At the r²SCAN level, the Sc-Fe-Au compound Sc8Fe2Au [C2/m] shows a maximum spin moment within an atomic sphere of 1.94 Bohr magnetons.

At the r²SCAN level, the Ti-Nb-Ga compound TiNbGa6 [P4/mmm] shows an absorptive part of the interband relative permittivity at 0.5 eV of 36, an absorptive part of the interband relative permittivity at 0.75 eV of 20, an absorptive part of the interband relative permittivity at 1 eV of 16, an absorptive part of the interband relative permittivity at 1.25 eV of 16, an absorptive part of the interband relative permittivity at 1.5 eV of 24 and an absorptive part of the interband relative permittivity at 2 eV of 20.

According to r²SCAN, the Mg-Hf-Ni compound Mg2HfNi9 [R-3m] has a total spin moment (SOC included) of 2.84 μB per formula unit.

According to HSE06, Ca2RhTiO6 [P21/c] has a max abs(m) in Rh atomic spheres of 0.55 Bohr magnetons.

According to r²SCAN, the U-Rh-Ga compound URhGa [P-62m] has a bare plasma frequency ωpl of 1.37 eV, an rms Fermi velocity ⟨v_F²⟩^(1/2) of 1.30 ×10⁵ m/s, a bulk resistivity × electron mean free path of 38.4 ×10⁻¹⁶ Ω m², a smallest principal plasma frequency of 1.34 eV, a maximum Drude plasma frequency of 1.42 eV and a ρλ product along the best axis of 35.7 ×10⁻¹⁶ Ω m².

At the r2SCAN+rVV10 level, Y6Ge2SbSe3 [C2/m] shows an Y 4d partial density of states at the Fermi level per eV per Y atom of 0.28, a Ge 4s partial density of states at the Fermi level per eV per Ge atom of 0.001, a Ge 4p partial density of states at the Fermi level per eV per Ge atom of 0.080, a Sb 5s partial density of states at the Fermi level per eV per Sb atom of 0.001, a Sb 5p partial density of states at the Fermi level per eV per Sb atom of 0.070 and a Se 4p partial density of states at the Fermi level per eV per Se atom of 0.038.

According to r2SCAN+rVV10, the cesium potassium lithium iodide CsK2LiI4 [Cmcm] has an average net Bader charge per Cs atom of 0.83 e, an average net Bader charge per K atom of 0.82 e, an average net Bader charge per Li atom of 0.89 e and an average net Bader charge per I atom of -0.84 e.

According to r²SCAN, the Ba-Rh-Zn compound BaRh2Zn2 [I4/mmm] has an unscreened Drude plasma energy of 3.57 eV, a smallest principal Drude plasma energy ħω_p of 3.04 eV, an energy of the lowest-lying plasmon of 10.33 eV, a fraction of incident sunlight absorbed by an opaque specimen of 47 %, a visible light transmittance of a 10 nm film of 29 % and a hyperbolic bandwidth of 0.00 eV.

According to r2SCAN shifted to the HSE06 gap, SrSiF6 [R-3m] has an ordinary refractive index at 589 nm of 1.44 and a RI at 589 nm (along c) of 1.46.

At the r2SCAN shifted to the HSE06 gap level, the lanthanum magnesium hafnium oxide La8MgHf4O20 [Pm] shows a computed absorption onset energy minus bandgap of 0.00 eV, a threshold energy for direct absorption of 10 per micrometer of 1.52 eV, a direct absorption coefficient at 589 nm of 2.4 per μm and a η_max of an ideal 0.5 μm thick solar cell (direct transitions only) of 30.9 %.

According to r²SCAN, ordered Sr0.75Ca0.25Rh2 [R3m] has a volume of 19 Å³ per atom.

According to r²SCAN, the La-Pd-In compound LaPd2In2 [I4/mmm] has a density of states at the Fermi level of 0.67 per eV per atom.

According to r²SCAN, TlSc(SeO4)2 [C2/m] has an electron DOS effective mass of 1.2 m0, a NC (300 K) of 3.4e+19 cm^-3, a gap to the next-higher conduction band of 0.99 eV, a mh* of 3.7 m0, a DOS effective mass m*_DOS (holes) of 5.0 m0 and a valence band effective density of states Nv at 300 K of 2.8e+20 cm^-3.

According to r²SCAN, CuRhS2 [R-3m] has a Cu-site Vzz of -10.4 ×10²¹ V/m², an EFG asymmetry parameter η at the Cu site of 0.00, a magnitude of e²qQ/h at the Cu site of 55.2 MHz, a highest Cu NQR frequency of 27.6 MHz, a Rh-site Vzz of 4.91 ×10²¹ V/m² and an EFG asymmetry parameter η at the Rh site of 0.00.

At the HSE06 level, the sodium manganese thorium selenide Na2MnThSe4 [P2/m] shows a computed Eg (direct) of 1.99 eV and a computed band gap including spin-orbit coupling of 1.99 eV.

At the r²SCAN level, CsKRhF6 [P312] shows an electron DOS effective mass of 8.5 m0, a NC (300 K) of 6.2e+20 cm^-3, a CB1–CB2 separation within the CBM spin channel of 2.52 eV, an exchange splitting between the conduction band minima of the two spin channels of 2.33 eV, a DOS effective mass m*_DOS (holes) of 23 m0 and a valence band effective density of states Nv at 300 K of 2.8e+21 cm^-3.

According to r²SCAN, the samarium cobalt germanide SmCo2Ge2 [I4/mmm] has a density of states at the Fermi level of 0.52 per eV per atom.

According to r²SCAN, the Au-In-Ga-Bi compound Au4InGaBi2 [P2/m] has an E_f of -0.1 eV per atom.

At the r²SCAN level, the vanadium molybdenum manganese boride V2MoMn3B4 [Amm2] shows a net magnetic moment μ of 0.6 μ_B/atom.

According to r2SCAN+rVV10, the cesium silver lead chloride CsAgPb2Cl7 [I-4m2] has a density of states at the Fermi level with spin-orbit coupling of 0.30 per eV per atom.

At the r2SCAN+rVV10 level, C30H30Gd2N2O16 [P-1] shows an average atomic basin volume of nitrogen from Bader analysis of 11.3 Å³, an average atomic basin volume of hydrogen from Bader analysis of 5.7 Å³, an average atomic basin volume of gadolinium from Bader analysis of 13.9 Å³, an average atomic basin volume of carbon from Bader analysis of 9.3 Å³ and an average atomic basin volume of oxygen from Bader analysis of 16.2 Å³.

At the r²SCAN level, V6SiP [Pm-3] shows an absorptive part of the interband relative permittivity at 0.5 eV of 72, an absorptive part of the interband relative permittivity at 0.75 eV of 51, an absorptive part of the interband relative permittivity at 1 eV of 45, an absorptive part of the interband relative permittivity at 1.25 eV of 54, an absorptive part of the interband relative permittivity at 1.5 eV of 35 and an absorptive part of the interband relative permittivity at 2 eV of 33.

According to HSE06, Rb5AsS4Cl2 [Amm2] has a computed bandgap of 3.4 eV.

At the r²SCAN level, CaPd2GeSi [I4mm] shows a C11 of 160 GPa, a C12 of 58.6 GPa, a C13 of 88.6 GPa, a C33 of 167 GPa, a C44 of 46.9 GPa and a C66 of 27.1 GPa.